Computed values

r2SCAN run on Cu4 Ni2 Pd3 (#12) finished: enthalpy of formation = -0.01 eV per atom
r2SCAN run on SnBF4 (P21/c) finished: enthalpy of formation = -2.56 eV per atom
r2SCAN run on LuFe6Ga6 (Immm) finished: enthalpy of formation = -0.27 eV per atom
r²SCAN+U run on Ba2PuTiO6 (Fm-3m) finished: enthalpy of formation = -3.38 eV per atom
r2SCAN run on Cu1 Ru5 Y6 (#65) finished: enthalpy of formation = -0.31 eV per atom
r2SCAN run on Cu1 Zn4 Zr5 (#123) finished: enthalpy of formation = -0.27 eV per atom
r2SCAN run on NaDy(SO4)2·H2O (P3121) finished: enthalpy of formation = -2.02 eV per atom
r2SCAN run on Al1 Pd1 Zr1 (#62) finished: enthalpy of formation = -0.74 eV per atom
r2SCAN run on Gd2InGe2 (P4/mbm) finished: enthalpy of formation = -0.78 eV per atom
r2SCAN run on Bi1 O4 Pt2 (#88) finished: enthalpy of formation = -0.86 eV per atom
r²SCAN+rVV10 run on C₁₅H₁₅N₃O₅ (#2) finished: enthalpy of formation = -0.32 eV per atom
r2SCAN run on In1 K1 O7 P2 (#14) finished: enthalpy of formation = -2.39 eV per atom
r2SCAN run on Mn5 Ni8 Sn3 (#166) finished: enthalpy of formation = -0.24 eV per atom
r2SCAN run on Co1 Ni1 Zn2 (#123) finished: enthalpy of formation = -0.12 eV per atom
r²SCAN+rVV10 run on C12H22ClNO4 (P21) finished: enthalpy of formation = -0.37 eV per atom
r²SCAN+rVV10 run on Ra2 S4 V1 (#11) finished: enthalpy of formation = -1.85 eV per atom